Task: estimate the PBEsol result for the band of the umbrella of SiH3 bonded to O (mixed with the Si-O stretch of O bonded to Hf and Si; one mode per cell) at the reacting site after the step Hf-O-H* + SiH3(NiPr2) → Hf-O-SiH3* + HNiPr2 (earlier: HfCl4 binds at O-H and loses Cl as HCl, then H2O replaces the grafted group's Cl with OH, releasing HCl (three times)) on α-cristobalite SiO2(101) surface with 4.9 single silanol groups per nm² (simulation cell of 1.6 nm²) (remark: such values missed their lab check in r2SCAN+rVV10; the product may have lower forms).
Answer: harmonic frequency 925 1/cm

Q: What does r²SCAN+rVV10 give for the band of the antisymmetric C-H stretch of CH3 bonded to Si (the higher in wavenumber of 2 such; 2 modes per cell) at the reacting site after the step SiMe3(NMe2) → SiMe3* + NMe2* on β-Si3N4(0001) with no adsorbed species (simulation cell of 1.5 nm²) (remark: such values missed their lab check in r2SCAN+rVV10; the product may have lower forms)?
A: The intensity-weighted band center in the harmonic approximation is 3196 1/cm, the ν_anh (Morse estimate) is 3069 1/cm and the ν̃_harm with H replaced by ²H is 2362 1/cm.

Task: estimate the r²SCAN result for a N_O-Li_i pair in wurtzite ZnO (charge 0, Cs symmetry, local vibrational mode: the highest of 6, shared by the defect's Li and N) (remark: its lab check passed, but had no case like this).
Answer: harmonic vibrational frequency 667 1/cm, harmonic vibrational frequency with the defect's ¹⁴N replaced by ¹⁵N 654 1/cm and harmonic mode frequency ω (defect Li as ⁶Li instead of ⁷Li) 686 1/cm

Task: estimate the rev-vdW-DF2 result for the band of the Si-O stretch of O bonded to Si and two Zr (mixed with the skeletal bend at Si bonded to three C and O; one mode per cell) at the reacting site after the step SiMe3(NMe2) → SiMe3* + NMe2* on bare m-ZrO2(-111) (simulation cell of 1.3 nm²) (remark: such values missed their lab check in r2SCAN+rVV10; the product may have lower forms).
Answer: harmonic frequency 866 1/cm

Q: What does r²SCAN+rVV10 give for the band of the skeletal bend at N bonded to two C and Hf (mixed with the skeletal bend at Hf bonded to Ge and three N; the higher in wavenumber of 2 such; one mode per cell) at the reacting site after the step Ge-H* + Hf(NEtMe)4 → Ge-Hf(NEtMe)3* + HNEtMe on hydrogen-terminated germanium (100)-(2×1) with one hydrogen atom at each end of every dimer (simulation cell of 1.3 nm²) (remark: the product may have lower forms)?
A: The harmonic frequency is 429 1/cm and the ν̃_harm with H replaced by ²H is 379 1/cm.

Q: What does RPBE at r²SCAN's lattice give for Be on Ga's site next to Se on As's site in zinc-blende GaAs in F-43m (charge 0, C3v symmetry, local vibrational mode: the highest of 2, 2-fold degenerate)?
A: The ω_harm (64-site cell, 1 k-point) is 515 1/cm.

Q: What does RPBE at r²SCAN's lattice give for a Li_Ga-P_N pair in wurtzite GaN in P6_3mc (charge -2, C3v symmetry, local vibrational mode: the highest of 7, mostly of atoms other than the defect's Li) (remark: may lie within the host's longitudinal optical band)?
A: The harmonic vibrational frequency is 755 1/cm.

Q: What does rev-vdW-DF2 give for the band of the bend of CH bonded to two C and two Mo (mixed with the bend of CH bonded to two C and Mo; C-C stretch of CH bonded to two C and Mo; the 3rd highest in wavenumber of 5 such; one mode per cell) at the reacting site after the step C5H5* → C5H4* + H* (earlier: Cp is adsorbed alone) on uncovered (110) face of molybdenum (simulation cell of 1.1 nm²) (remark: such values missed their lab check in r2SCAN+rVV10; the product may have lower forms)?
A: The harmonic frequency is 977 1/cm.

Q: What does r²SCAN+rVV10 give for the band of the rock of CH3 bonded to Si (mixed with the antisymmetric Si-C stretch of CH3 bonded to Si; the 3rd highest in wavenumber of 3 such; 2 modes per cell) at the reacting site after the step O-H* + SiMe3(NMe2) → O-SiMe3* + HNMe2 on OH-terminated α-Al2O3(1-102) with 4.1 terminal OH nm⁻² and 4.1 bridging OH nm⁻² (simulation cell of 1.2 nm²) (remark: such values missed their lab check in r2SCAN+rVV10; the product may have lower forms)?
A: The intensity-weighted band center in the harmonic approximation is 668 1/cm and the ν̃_harm with H replaced by ²H is 515 1/cm.

Task: estimate the r²SCAN+rVV10 result for a gain peak (mostly the umbrella of CH3 bonded to Si; the higher in wavenumber of 2 such) in the infrared difference spectrum (after less before, reacting groups only, field normal to the surface, 20 cm-1 line width) of the step SiMe3(NMe2) → SiMe3* + NMe2* on clean InP(110) (simulation cell of 1.5 nm²) (remark: the product may have lower forms).
Answer: harmonic frequency 1258 1/cm

Q: What does PBEsol give for the band of the Al-O stretch of OH bonded to Al and In (one mode per cell) at the reacting site before the step O-H* + O-AlCl2* → (O)2AlCl* + HCl (earlier: AlCl3 monomer binds at O-H and loses Cl as HCl) on amorphous InGaZnO4 with a surface OH density of 6.9 nm⁻² (simulation cell of 1.2 nm²) (remark: such values missed their lab check in r2SCAN+rVV10; one small patch, and a learned potential made the glass; other bonds also changed, which the equation doesn't show)?
A: The harmonic frequency is 693 1/cm.

Task: estimate the rev-vdW-DF2 result for the band of the bend of OH bonded to Mo and Si (the higher in wavenumber of 2 such; one mode per cell) at the reacting site after the step O-H* + MoO2Cl2 → O-MoO2Cl* + HCl on OH-terminated 4H-SiC(0001) (one OH per surface Si atom) (simulation cell of 1.0 nm²) (remark: an idealized termination; the product may have lower forms).
Answer: harmonic frequency 1057 1/cm

Task: estimate the r²SCAN result for a La_Hf-H_i pair in polar orthorhombic HfO2 in Pca2_1 (charge 0, C1 symmetry, local vibrational mode: the highest of 2, mainly a stretch of O-H).
Answer: harmonic vibrational frequency 3583 1/cm, harmonic frequency with the defect's H replaced by D 2604 1/cm and harmonic LVM frequency with one ¹⁶O located 0.97 Å from the defect H replaced by ¹⁸O 3572 1/cm

Task: estimate the r²SCAN result for a V_As-H_i pair in zinc-blende AlAs (charge -1, Cs symmetry, local vibrational mode: the 5th highest of 5, mostly of atoms other than the defect's H, in a phonon gap) (remark: its lab check passed, but had no case like this).
Answer: harmonic vibrational frequency 228 1/cm

Task: estimate the r²SCAN+rVV10 result for the band of the antisymmetric Ti-O stretch of O bonded to three Ru and Ti (mixed with the Ru-O stretch of O bonded to three Ru and Ti; symmetric Ti-N stretch of N bonded to two C and Ti; one mode per cell) at the reacting site after the step Ti(NMe2)4 → Ti(NMe2)3* + NMe2* on Ru(0001), with a quarter layer of O in hcp hollows (2×2) (simulation cell of 1.0 nm²) (remark: such values missed their lab check in r2SCAN+rVV10; the product may have lower forms).
Answer: harmonic frequency 568 1/cm and ν̃_harm with H replaced by ²H 562 1/cm

Task: estimate the rev-vdW-DF2 result for the band of the antisymmetric Mo-O stretch of O bonded to Mo (one mode per cell) at the reacting site after the step O-H* + MoO2Cl2 → O-MoO2Cl* + HCl on O-capped TiN(111), 1 ML O at next-layer N sites, H on one O in three (simulation cell of 0.9 nm²) (remark: such values missed their lab check in r2SCAN+rVV10; an idealized termination; the product may have lower forms).
Answer: harmonic frequency 925 1/cm

Q: What does r²SCAN+rVV10 give for the band of the wag of CH2 bonded to C and Ru (2 modes per cell) at the reacting site after the step Ru(dmbd)(CO)3 → Ru(dmbd)(CO)2* + CO* (dmbd = 2,3-dimethylbutadiene) on uncovered (111) face of aluminum (simulation cell of 1.1 nm²) (remark: such values missed their lab check in r2SCAN+rVV10; the product may have lower forms)?
A: The intensity-weighted band center in the harmonic approximation is 959 1/cm and the ν̃_harm with H replaced by ²H is 740 1/cm.

Q: What does PBEsol at r²SCAN's lattice give for a Ti_Mg-H_i pair in MgO in Fm-3m (charge +1, C3v symmetry, local vibrational mode: the highest of 2, mainly a stretch of Ti-H)?
A: The harmonic vibrational frequency is 2060 1/cm.

Task: estimate the PBEsol result for the band of the antisymmetric C-H stretch of CH3 bonded to N (the lower in wavenumber of 2 such; 3 modes per cell) at the reacting site after the step N-H* + Hf(NEtMe)4 → N-Hf(NEtMe)3* + HNEtMe on Si(100)-(2×1) with 0.5 ML NH2 and 0.5 ML H (one of each on every dimer, NH2 all on one side of the row) (simulation cell of 1.2 nm²) (remark: the product may have lower forms).
Answer: intensity-weighted band center in the harmonic approximation 2900 1/cm

Q: What does PBEsol give for the band of the symmetric W-O stretch of O bonded to C and two W (mixed with the Mo-C stretch of C bonded to Mo and O; 2 modes per cell) at the reacting site after the step Mo(CO)6 → Mo(CO)5* + CO* on uncovered (110) face of tungsten (simulation cell of 1.1 nm²) (remark: such values missed their lab check in r2SCAN+rVV10; the product may have lower forms)?
A: The intensity-weighted band center in the harmonic approximation is 431 1/cm.

Task: estimate the RPBE result for a C_S-F_S pair in 2H-MoS2 in P6_3/mmc (2H polytype, at the measured lattice, charge -1, Cs symmetry, local vibrational mode: the 2nd highest of 4).
Answer: harmonic vibrational frequency 636 1/cm

Q: What does PBEsol at r²SCAN's lattice give for an In_Zn-N_Se pair in sphalerite ZnSe (charge 0, C3v symmetry, local vibrational mode: the 2nd highest of 2, 2-fold degenerate)?
A: The ω_harm (64-site cell, 1 k-point) is 507 1/cm.

Q: What does PBEsol at r²SCAN's lattice give for a W_Hf-H_i pair in HfZrO4 in Pc (polar orthorhombic phase, Hf and Zr in alternate (001) planes, charge -2, C1 symmetry, local vibrational mode: the highest of 3, mainly a stretch of W-H)?
A: The harmonic vibrational frequency is 1912 1/cm.

Q: What does PBEsol give for the band of the Hf-O stretch of O bonded to Hf and three La (mixed with the skeletal bend at La bonded to eight O; one mode per cell) at the reacting site after the step O-HfCl3* + H2O → O-HfCl2(OH)* + HCl (earlier: HfCl4 binds at O-H and loses Cl as HCl) on hydroxylated h-La2O3(0001) slab carrying 10.0 OH groups per nm² (simulation cell of 1.2 nm²) (remark: such values missed their lab check in r2SCAN+rVV10; one of several forms of this termination; the product may have lower forms)?
A: The harmonic frequency is 642 1/cm.

Q: What does RPBE at r²SCAN's lattice give for a Si_Y-V_O pair in bixbyite Y2O3 (charge +2, C1 symmetry, local vibrational mode: the highest of 4) (remark: its lab check passed, but had no case like this)?
A: The harmonic vibrational frequency is 767 1/cm.

Q: What does rev-vdW-DF2 give for the band of the symmetric Mo-O stretch of O bonded to Mo (one mode per cell) at the reacting site after the step O-H* + MoO2Cl2 → O-MoO2Cl* + HCl on OH/H-terminated AlN(10-10) (one OH on each surface Al, one H on each surface N) (simulation cell of 0.9 nm²) (remark: the product may have lower forms)?
A: The harmonic frequency is 975 1/cm.

Task: estimate the rev-vdW-DF2 result for the band of the bend of IrH bonded to 9 Ir and Si (mixed with the rock of SiH2 bonded to three Ir; symmetric Ir-Si stretch of SiH2 bonded to three Ir; 2 modes per cell) at the reacting site before the step SiH3* → SiH2* + H* (earlier: SiH4 dissociates at its bond to H) on uncovered (111) face of iridium (simulation cell of 1.0 nm²) (remark: such values missed their lab check in r2SCAN+rVV10; one H had left the Si atom beforehand, which the equation doesn't show).
Answer: intensity-weighted band center in the harmonic approximation 362 1/cm

Task: estimate the r²SCAN result for a N_P-Si_Ga pair in zinc-blende GaP (charge -1, Cs symmetry, local vibrational mode: the 4th highest of 8, in a phonon gap) (remark: its lab check passed, but had no case like this).
Answer: harmonic vibrational frequency 317 1/cm and wavenumber ν̃ in the harmonic approximation (Si-30 replacing Si-28 on the defect's Si site) 315 1/cm